the gas-phase dissociative ionization e⁻ + Mg(iPr)2 → Mg(iPr)⁺ + iPr + 2 e⁻
functional: ωB97M-V//ωB97X-D3(BJ)
remark: not checked against measurements
thermochemical threshold energy at 0 K: 8.37 eV

amorphous In-Zn oxide (In:Zn = 1:3), O atom (bonded to 3 In; 3.70 Å from the defect) at interstitial H (charge -1; as a hydroxyl; nearest metals In at 2.4 Å, In at 2.5 Å, Zn at 2.6 Å, Zn at 2.8 Å and In at 3.0 Å)
functional: HSE06 on r2SCAN geometries
remark: such values missed their lab check; a learned potential made the glass; it may ionize in a larger cell; metals trap two of the electrons, and in HSE06 such forms are almost never as stable as charge +1
quadrupole coupling C_Q of ¹⁷O: 4.09 MHz

β-Ga2O3, Ag-for-Ga substitution (Ag_Ga), charge state +2, at the Ga site coordinated by 6 O at 1.94–2.07 Å
functional: r2SCAN
remark: such values missed their lab check
initial-state O 1s binding-energy shift from the perfect crystal (one atom 2.0 Å from the defect's centre, the 3rd highest in value of 3 sorts there): 1.66 eV
initial-state O 1s binding-energy shift from the perfect crystal (one atom 2.0 Å from the defect's centre, the 2nd highest in value of 3 sorts there): 1.92 eV
initial-state O 1s binding-energy shift from the perfect crystal (mean over 2 atoms 2.0 Å from the defect's centre, the highest in value of 3 sorts there): 1.99 eV
initial-state O 1s binding-energy shift from the perfect crystal (mean over 2 atoms 2.1 Å from the defect's centre): 1.85 eV
initial-state O 1s binding-energy shift from the perfect crystal (one atom 3.4 Å from the defect's centre): 0.75 eV

α-cristobalite SiO2(101) with 4.9 single silanols per nm², band of the rock of CH3 bonded to C (mixed with the wag of CH2 bonded to C and Zn; C-C stretch of CH3 bonded to C; the lower in wavenumber of 2 such; one mode per cell) at the reacting site after the step O-SiMe3* + ZnEt2 → O-ZnEt* + SiMe3Et (earlier: SiMe3(NMe2) binds at O-H and loses NMe2 as HNMe2), 1.6 nm² cell
functional: rev-vdW-DF2
remark: not checked against measurements; the product may have lower forms
infrared intensity (per cell, field normal to the surface): 1.4 km/mol

hexagonal La2O3, F–Sr defect pair (F_O–Sr_La), charge-state-specific ground-state geometry
functional: DD-r2SCAN
remark: the pair may not be bound; not checked against measurements
lowest principal value of the elastic dipole (positive if it expands the crystal) (charge -2, Fermi level at the valence band top): 2.2 eV
middle principal value of the elastic dipole (positive if it expands the crystal) (charge -2, Fermi level at the valence band top): 8.5 eV
highest principal value of the elastic dipole (positive if it expands the crystal) (charge -2, Fermi level at the valence band top): 9.3 eV

a 4-atom Nb cluster on bare GaN(10-10), lowest form found, unreacted with the surface
functional: HSE06+D3(BJ)//r2SCAN+rVV10
remark: the same calculation in r2SCAN+rVV10 missed its lab check; the flat form isn't level
binding energy per atom against free atoms (positive if bound): 5.25 eV

the reaction cyclo[CH(SiH)CHCHCHCH]* → cyclo[CH(Si)CHCHCHCH]* + H* on Si/Ti-terminated Ti5Si3(0001)
functional: optB88-vdW//rev-vdW-DF2
remark: not checked against measurements; the program warned about an electronic state
reaction energy (each species adsorbed separately): -0.84 eV

AlN, Cd-for-Al substitution (Cd_Al), charge 0, spin 1/2, about C3v symmetry, nucleus: N with 4 Al at 1.89 Å, 2.87 Å from the atom with the most spin, mean of 3 alike
functional: HSE06
net p spin on the atom (in its PAW sphere): 0.032 electrons

zinc-blende SiC, Cu-for-Si substitution (Cu_Si), μ_tot(q = +1) = 2 μB, μ_tot(q = 0) = 3 μB
functional: HSE06 + one-dimensional multiphonon theory
remark: the spin is unsure; such values missed their lab check badly, and real capture can be far faster
direct multiphonon capture cross-section at 300 K (hole capture at charge 0): 5.6e-15 cm²
direct multiphonon capture cross-section at 150 K (hole capture at charge 0): 8.2e-15 cm²
direct multiphonon capture cross-section at 450 K (hole capture at charge 0): 4.3e-15 cm²
direct multiphonon capture coefficient at 300 K (hole capture at charge 0): 5e-08 cm³/s
activation energy of the capture cross-section near 300 K (hole capture at charge 0): -0.02 eV

the aqueous cleavage of the Sc-O bond of Sc(OH)F(H2O)-OSc(OH)2(H2O) (a cluster model of Sc2O3) by H2O2 (keeping its O-O bond), 3 further explicit waters, etchant at 1 mol/L, a path on which the metal first binds the new group
functional: ωB97M-V/C-PCM//B3LYP-D4
remark: this method missed its lab check; the change with temperature is unreliable; the metal has fewer neighbors than in many solids, so may react far more easily than its film; the metal may hold too few waters; ωB97M-V's barriers on metals are below measured ones; forms with a further bridge, which can be much lower, were left out
log10 of the Eyring rate per bond in s⁻¹ (80 °C, 1 mol/L of etchant): 5.8

amorphous mixed oxide of indium, gallium and zinc in the atomic proportions 1:4:1, O atom (neighbours Ga at 1.83 Å (which has 4 O), Ga at 1.85 Å (4 O), In at 2.24 Å (5 O); 2.34 Å from the defect) at an O vacancy (charge +2; the missing O was bonded to 2 Ga and 1 Zn; nearest metals Ga at 2.1 Å, Ga at 2.4 Å, Ga at 2.8 Å, Ga at 3.0 Å and Zn at 3.2 Å), 1 eV line broadening, absolute energy scale set by the measured peak of ZnO
functional: r2SCAN with half a core hole
remark: not checked against measurements; a learned potential made the glass
peak cross-section of the O K-edge absorption (1st of 2 peaks): 0.95 Mb
peak cross-section of the O K-edge absorption (2nd of 2 peaks): 1.11 Mb

gaseous MoEtCl, name: chloro(ethyl)molybdenum
functional: binary-encounter-Bethe (BEB) theory on G0W0 levels//ωB97X-D3(BJ)
remark: not checked against measurements
total electron-impact ionization cross section at 70 eV: 16.3 Å²
total electron-impact ionization cross section at 100 eV: 15.5 Å²
total electron-impact ionization cross section at 200 eV: 12.0 Å²
total electron-impact ionization cross section at 500 eV: 6.94 Å²
total electron-impact ionization cross section at 1000 eV: 4.17 Å²

reaction AlH(Cp)* → AlH* + (Cp)* on Al-terminated NiAl(100)
functional: harmonic transition-state theory on optB88-vdW//rev-vdW-DF2
remark: the same calculation in rev-vdW-DF2 missed its lab check on barriers; an adsorbate's ring lies on the surface, and has nearly left its metal; the barrier may be far too high, as the path may not begin at the reactant's lowest pose; no saddle, as the path falls straight to the products
log10 of the forward rate constant in s⁻¹ (200 °C): 7.3
log10 of the forward rate constant in s⁻¹ (300 °C): 8.5
log10 of the forward rate constant in s⁻¹ (400 °C): 9.4

interstitial H defect in the near-interface region of an amorphous Al2O3/bixbyite In2O3(001) stack, 1.3 Å into the bixbyite In2O3 from interface 2, bonded to 1 O at charge +1, bonded to 1 In at charge -1, Fermi level at the VBM of bixbyite In2O3, against H2 molecules
functional: r2SCAN
remark: one site in one model; not checked against measurements
formation energy (charge +1): -2.16 eV

bare Ti(0001), ordered monolayer of the amine C18H39N (R-NH2 → RNH2*, R = octadecyl)
functional: BEEF-vdW on rev-vdW-DF2 geometries
remark: this kind of calculation missed its lab check; r2SCAN+rVV10's magnetism here may be an artefact; at one density or more, without spin, though the layer may be magnetic
packing density with the lowest energy per molecule (out of 3.85, 4.49 and 5.39): 3.85 molecules/nm²

Br in place of one Mo atom 1.2 Å below the Si-terminated hexagonal MoSi2(10-11) surface, Br relaxes off the site
functional: rev-vdW-DF2
remark: metastable, as the impurity lies lower away from the site
height of Br above the clean surface's top atoms: 0.99 Å
displacement of Br from the lattice site: 2.33 Å
distance from Br to the nearest Si: 2.52 Å
Bader charge of Br: -0.53 e
largest displacement of a host atom: 0.60 Å